[Boltzmann transport in two models of scattering (r2SCAN's bands fitted to HSE06's, with spin-orbit coupling)] WB4 (P63/mmc), temperature: 600, bands: hse06, doping: 20: two-signed thermoelectric power at T = 600 K = 0.0 μV/K